Simulation summary

With HSE06, we obtain for a substitutional P impurity at the Al site (P_Al) in AlN (net spin moment: 0 μB for charge 0, 1 μB for charge -1) (remark: one charge is never the lowest (negative U); from an extrapolated curve; such values missed their lab check) an energy released on relaxing charge state -1 from the equilibrium geometry of charge state 0 to its own of 1.59 eV and a Huang–Rhys factor S for relaxation in charge state -1 from the geometry of charge state 0 of 39.